crystal	space group	case	theory	remark	result
Ta2W4CN5	P3m1	point defect Va_{C}⁰, 48-atom cell, from the pure elements	PET-MAD-S 1.6 (machine-learned potential)	-	defect formation energy 1.1 eV
TaWO4	Pmn21	(100) surface, 4.1 Å film	r²SCAN	-	density of states within about 0.2 eV of the Fermi level 0.238 states/eV per atom
TiFe4In	F-43m	point defect Sc_{Ti}, 1 in 4	PBEsol	doubtful	density of states within about 0.4 eV of the Fermi level 0.800 states/eV per atom; spin polarisation near the Fermi level -5.60 %; net spin moment of the cell 24.09 μB; largest spin moment on one atom 1.732 μB
PtAg	R-3m	-	PBEsol	-	energy of formation 0.0 eV per atom